Simulation summary

We ran transition-state theory on r2SCAN+rVV10 (no better than guessing on published processes) on the initial uptake of bis(ethylcyclopentadienyl)ruthenium after the inhibitor aniline (100 Pa; a layer with a one-molecule gap in each cell wherever it stays) on wurtzite CoO(0001) with 5.7 bridging OH per nm² (a model of cobalt's native oxide) versus methylated amorphous SiO2 (a model of SiOCH), with 2.8 Si-CH3 and 1.4 OH per nm² (precursor at 10 Pa) (remark: this method missed its lab check on sticking probabilities; first steps on ideal surfaces, not a film's selectivity; one patch of a glass that a learned potential made; the slab may have a lower form; this approach missed its lab check on selectivity; uptake on SiOCH is rough; uptake on oxidised Co is rough) and found that its log10(rate on oxidised Co / rate on SiOCH) at 250 °C is -1.5.